With PET-OMat-S (machine-learned potential), we obtain for ordered Hf₀.₂₅Zr₀.₂₅Ti₀.₅TaGe (Amm2) (under 16 GPa pressure) a volume of 16.4 Å³ per atom.
Calculations on ordered Ga₀.₂Al₀.₈Sb (I4̄) with DFT-r2SCAN yield a static permittivity of 12.3.
With DFT-PBEsol, we obtain for NbTi5C6 (P-3m1) (+3% uniaxial strain along [0001]) a volume of 10.3 Å³ per atom.
Calculations on pseudocubic Si3P4 (P-43m) (+0.75% biaxial strain in the (110) plane) with PBEsol on HSE06 bands + SOC (remark: doubtful) yield an electron mobility at 300 K (mean over directions) of 276.2 cm²/(V s) and an electron mobility at 300 K (in the strained plane, on average) of 305.1 cm²/(V s).